Task: estimate the DFT-PBEsol result for Rb2SiF6 (space group Fm-3m) (remark: doubtful).
Answer: hole eff. mass (directional harmonic avg.) 8.375 m0